DFT results

adsorbate-free Si(100) with buckled Si-Si dimers in a p(2×2) arrangement, C atom (bonded to H, 2 C and Ru; one of 9 alike) of intact adsorbed RuCp2, surface concentration Γ = 0.85 nm⁻² | PBEsol ΔSCF on r2SCAN+rVV10 geometries (remark: its lab check passed, but had no case like this; partly dissociated, with a bond stretched by over 18%) | core-level C 1s binding energy (from the vacuum level of the adsorbate-free surface, calibrated to one measured line) 290.05 eV
amorphous SiO2 with 4.1 OH per nm², carrying the product of O-H* + Mo(C6H6)2 → O-Mo(C6H6)(C6H6·H)*, reaction Mo(C6H6)(C6H6·H)* + H2 → MoH(C6H6)* + C6H6·H2, cell footprint 1.45 nm², gas pressure set to 10 Pa | transition-state theory on HSE06-D3(BJ)//r2SCAN+rVV10 (remark: not checked against measurements; a lower path may exist; one patch of a glass that a learned potential made; the precursor's own reaction is doubtful; the saddle covers only part of the step; the slab has a lower form) | log10 of the net rate per site in s⁻¹, ignoring competing reactions (150 °C) -9.7 | log10 of the net rate per site in s⁻¹, ignoring competing reactions (250 °C) -6.4 | log10 of the net rate per site in s⁻¹, ignoring competing reactions (350 °C) -4.4 | log10 of the net rate per site in s⁻¹, ignoring competing reactions (450 °C) -3.2
SiGe (F-43m) with N on 3.12% of the Ge sites (7.3×10²⁰ cm⁻³), ordered alloy, periodic array of neutral dopants, at the undoped r2SCAN lattice, site symmetry 3m | r2SCAN (remark: not checked against measurements) | mean nearest-neighbor distance of N 2.183 Å | shortest nearest-neighbor distance of N 1.850 Å | longest nearest-neighbor distance of N 3.180 Å | displacement of N from the lattice site 0.62 Å | magnetic moment per dopant 1 μB | mean nearest-neighbor distance of the replaced atom in the undoped host 2.402 Å
a-Si3N4 surface bearing 4.3 NH2 groups and 4.3 NH groups per nm², RuO4 adsorbed on a full inhibitor layer of HCOOH (bound by HCOOH + NH2* → CHO2* + NH3; 4.3 per nm²), less one molecule per cell,, lateral cell area: 1.16 nm² | optB88-vdW//r2SCAN+rVV10 (remark: not checked against measurements; one patch of a glass that a learned potential made; the slab has a lower form) | molecular adsorption energy (negative if bound) -0.70 eV
organosilicate glass (SiCOH) with two methyl groups to three Si (modelled as Si27C18O45H54), reaction Si-O + HBr → Si-Br + H-O of one molecule with one Si-O bond, at one 1.62 Å bond picked as typical, with the attacked Si bonded to 4 O, and the leaving O to 2 Si at an angle of 139° to the bond, with the molecule beside it, before it reacts | r2SCAN+rVV10 (remark: the glass is a bond-switching model) | distance from the attacked Si to the leaving O 1.62 Å | distance from the attacked Si to the molecule's Br 5.82 Å | distance from the molecule's Br to the transferred H 1.45 Å | distance from the leaving O to the transferred H 4.96 Å
Sc-doped layered hexagonal AlN (25% of cation sites, layers held flat), lattice-matched in plane to wurtzite (0001), biaxially strained by +3%, one SQS supercell (Al36Sc12N48) | HSE06 on r2SCAN+rVV10 geometries (remark: not checked against measurements) | highest filled level relative to the wurtzite film's (aligned at the anions) 0.95 eV | lowest empty level relative to the wurtzite film's (aligned at the anions) -0.28 eV
amorphous gallium-zinc oxide (5:1 Ga:Zn), Ga atom (neighbours O at 1.79, 1.79 and 1.83 Å; nearest metal Ga at 2.73 Å; 1.98 Å from the defect) at an O vacancy holding one H (charge 0; as H on metal; the missing O was bonded to 2 Ga and 1 Zn; nearest metals Ga at 1.8 Å, Ga at 2.0 Å, Zn at 2.4 Å, Ga at 3.1 Å and Ga at 3.1 Å) | HSE06 on r2SCAN geometries (remark: not checked against measurements; a learned potential made the glass; this method's Ga and In couplings were 30 to 70% too small in two measured radicals; the isotropic part lacks core polarization; this form is never the stable one in HSE06) | isotropic ⁶⁹Ga hyperfine coupling 524 MHz | principal ⁶⁹Ga hyperfine value (smallest in size) 463 MHz | principal ⁶⁹Ga hyperfine value (middle in size) 466 MHz | principal ⁶⁹Ga hyperfine value (largest in size) 643 MHz
missing oxygen atom in an amorphous InGaZnO4 network quenched at 3 K/ps | HSE06 (relaxed in HSE06) (remark: a learned potential made the glass; not checked against measurements; the RPA puts such levels lower in energy; some of its traps are shallow in r2SCAN, and may ionise in a larger cell) | standard deviation over samples of the transition level (+2/0, between each charge's most stable site) 0.18 eV